Computed values

* Ca2BN2F in Pnma: r2SCAN bulk modulus 84 GPa
* tetragonal CaZrMn4Si4 in P4/mmm: r2SCAN enthalpy of formation -0.51 eV/atom
* orthorhombic Ca2SnO4 in Pbam, Sr_{Ca} defect: r2SCAN, against HSE06's band edges position of the defect's donor level below E_CBM 3.84 eV, energy separation between the deepest defect level and the nearest band edge 0.65 eV
* monoclinic AgCdAlTe3 in Cm, (010)-oriented surface: HSE06, as a correction to r2SCAN+rVV10 HSE06 ionization potential 5.23 eV, electron affinity χ calculated with HSE06 3.78 eV
* tetragonal Zn2TeS in I-42d: HSE06 calculated smallest direct band-gap energy E_g,dir 2.51 eV
* ThPdSi in P63mc: r2SCAN enthalpy of formation -0.99 eV/atom
* hexagonal LiMgIn in P63/mmc: r2SCAN volume per atom 20.3 Å³/atom
* hexagonal Ga7Ti32N24S in P-6m2, no spin: r2SCAN ρ_calc 5.58 g/cc, cohesion energy 6.14 eV/atom, density of states at the Fermi energy 0.289 per eV per atom
* orthorhombic CaRh3Si2 in Imma: r2SCAN bulk modulus 166 GPa
* rhombohedral MgGa3As3Te in R3m: G0W0 with spin-orbit coupling calculated band gap E_g 1.15 eV
* orthorhombic Ta2Ni3Rh3 in Pmmm: r2SCAN ρ_calc 13.24 g/cc, formation energy ΔE_cp relative to the most competing phases 5 meV/atom, cohesion energy 6.24 eV/atom, density of states at the Fermi energy 0.51 per eV per atom
* trigonal Ge3Te2S in P3m1: HSE06 calculated smallest direct band-gap energy E_g,dir 0.95 eV, calculated band gap including spin-orbit coupling 0.49 eV
* trigonal Mg4CdTe5 in P3m1, Au_{Cd} defect: the study of a defect (r2SCAN+rVV10, against HSE06's band edges, with one trapped carrier's self-interaction removed) defect formation energy at mid-gap under the most favorable growth conditions 0.63 eV
* monoclinic Sc5Se6 in C2/m, (010)-oriented surface: r2SCAN surface energy per unit area 0.45 J/m^2
* orthorhombic TiRh3Zn2 in Cmmm: r2SCAN net magnetization 0.00 μB per atom
* LuAu3 in Pmmn: r2SCAN net magnetization 0.00 μB per atom